Simulation summary

With ωB97X-D3(BJ), we obtain for gaseous BMe2(hfac)⁺ (doublet, cation of: (hexafluoroacetylacetonato)dimethylborane) a O-B-O angle of 111 degrees.